Computed values

| Formula | Space group | Method | Atomic volume [Å3/atom] |
|---|---|---|---|
| HfPt2SSe5 | P3m1 | r2SCAN+rVV10 | 22.2 |
| Hf2TiSe4S2 | P-1 | HSE06+D3(BJ) | 21.6 |